Simulation summary

When neutral Ta on the Pt site (Ta_Pt) in Ta4Pt (I4/m) (25-atom host supercell) is calculated with HSE06, the electronic density of states near the Fermi level (within about 0.4 eV) is 0.611 states/eV per atom.
We ran LDA on neutral Tl on the Te site (Tl_Te) (8-fold site) in Tl5Te3 (I4/mcm) (Tl-rich environment, 32 atoms per supercell) (remark: doubtful: it includes the strain energy of another functional's geometry) and found that its defect formation energy is 0.0 eV.
We ran r2SCAN+D3(BJ)-ATM on a neutral vacancy on the N sublattice (v_N) (next to 5 Ti and 1 V) in ZrTi4VN6 (P1) (relative to the pure elements, supercell of 36 atoms) (remark: doubtful: it includes the strain energy of another functional's geometry) and found that its defect formation energy is 3.0 eV.
When a (100)-oriented surface of Ru2Co3 (C2/m) (t_film = 3.6 Å) is calculated with PBEsol, the work function Φ is 4.9 eV.
We ran vdW-DF2 on CrGaS3 (Cmc21) and found that its largest local spin magnetic moment μ_spin is 2.898 μ_B.
We ran MACE-MPA-0 (machine-learned potential) on substitutional K on the Ca site (K_Ca) in Ca4Bi6O13 (Pm) (1 of 8 replaced) and found that its ΔE_sub is 3.7 eV.
We ran r2SCAN on a (100)-oriented surface of Nb6WRh (I4/mmm) (t_film = 9.1 Å) and found that its work function Φ is 4.4 eV.
We ran r2SCAN+rVV10 on a (001)-oriented surface of Pd2Ni (Immm) (t_film = 12.2 Å) and found that its electronic density of states near the Fermi level (within about 0.2 eV) is 1.097 states/eV per atom, its spin polarisation near the Fermi level is -76.89 % and its largest local spin magnetic moment μ_spin is 1.118 μ_B.
We ran r2SCAN on LaZnAsN (P63mc) and found that its a-axis length is 4.010 Å and its unit cell dimension c is 11.79 Å.
We ran AM05 on neutral Sc on the Ga site (Sc_Ga) (site 2 of 3) in Sc6InGa5 (Immm) (24-atom host supercell) and found that its electronic density of states near the Fermi level (within about 0.4 eV) is 0.779 states/eV per atom.
When a (100)-oriented surface of Sr2CaAu (Pnma) (t_film = 11.9 Å) is calculated with PBEsol, the calculated VBM–CBM gap is 0.0 eV.
We ran PBEsol on substitutional Sn on the Ta site (Sn_Ta) (14-fold site) in Ta5Al3 (Fmmm) (1 of 20 replaced) and found that its electronic density of states near the Fermi level (within about 0.4 eV) is 0.470 states/eV per atom.
We ran r2SCAN on Al substituting for Ga (site 1 of 3) in La2Au3ZnGa4 (P-4m2) (1 in 16) and found that its a-axis length is 4.391 Å, its unit cell dimension c is 10.65 Å, its mean distance between the dopant and its 4 nearest neighbours is 2.577 Å and its relative variation of the volume per atom is -0.070 %.
We ran SevenNet-l3i5 (machine-learned potential) on BaZrNb2O8 (P-3m1) and found that its atomic volume is 19 Å3/atom.
When Ti3AuAl2 (P4/mmm) is calculated with MACE-MPA-0 (machine-learned potential) (remark: without LO-TO splitting), the highest phonon wavenumber at q = 0 (without LO–TO splitting) is 304 cm^-1.
When a neutral vacancy on the Pt sublattice (V_Pt) in SrPt2Zn4 (P42/mnm) (relative to the pure elements, supercell of 28 atoms) is calculated with r2SCAN, the defect formation energy is 2.0 eV.